harmonic transition-state theory on r2SCAN+rVV10//rev-vdW-DF2 predicts that the reaction Ru(cymene)(chd)* → Ru(chd)* + cymene* on Ru(10-15) precovered with 5.9 CO per nm² (1.69 nm² cell, chd: 1,3-cyclohexadiene, cymene: p-cymene) (remark: the same calculation in rev-vdW-DF2 missed its lab check on clean surfaces' barriers; the barrier may be too high, as the path starts above the reactants' lowest state; any barrier to entering the layer is left out; only an estimate, as no saddle converged; may be too fast, as any rise to the separated fragments isn't counted) has a log10(sr) at 300 °C, with sr the reactive sticking coefficient without blocking by the layer of 0.0. harmonic transition-state theory on r2SCAN+rVV10//rev-vdW-DF2 gives bond cleavage in NH3* yielding NH2* and H* on the (211) facet of Ir after preadsorption of 1.6 C5H4Et per nm² (slab area 1.82 × 10⁻¹⁴ cm² per cell) (remark: the same calculation in rev-vdW-DF2 missed its lab check on clean surfaces' barriers; any barrier to entering the layer is left out) a log10(sr) at 300 °C, with sr the reactive sticking coefficient without blocking by the layer of 0.0. harmonic transition-state theory on rev-vdW-DF2 gives the reaction MoHCp(CO)3* → MoCp(CO)3* + H* on Mo(110) precovered with 9.1 NH per nm² (slab area 1.75 × 10⁻¹⁴ cm² per cell) (remark: this method missed its lab check on clean surfaces' barriers; the layer has a lower arrangement that the search missed; no saddle was found on the path; may be too fast, as any rise to the separated fragments isn't counted) a log10(sr) at 300 °C, with sr the reactive sticking coefficient without blocking by the layer of 0.0. harmonic transition-state theory on RPBE//rev-vdW-DF2 gives the reaction N2H4* → NH2NH* + H* on Rh(211) precovered with 1.7 (MeCp) per nm² (1.78 nm² cell) (remark: the layer has a lower arrangement that the search missed; any barrier to entering the layer is left out) a log10(sr) at 300 °C, with sr the reactive sticking coefficient without blocking by the layer of -3.0.